Calculated properties

formula	symmetry	system	method	remark	result
CoCu2Al(010) slab	#12	4.0 Å thin film	r2SCAN	doubtful	electronic density of states near the Fermi level (within about 0.2 eV) 0.389 states/eV per atom
Ti2Co	-	(001)-oriented slab, around 10 Å thick, {100} surface in the parent cubic setting, substitutional V on the outermost Ti sites	PBEsol+SOC	-	electronic density of states near the Fermi level (within about 0.2 eV) 1.466 states/eV per atom; largest local magnetic moment (spin contribution) 1.554 Bohr magnetons; largest orbital moment magnitude on any atom 0.016 Bohr magnetons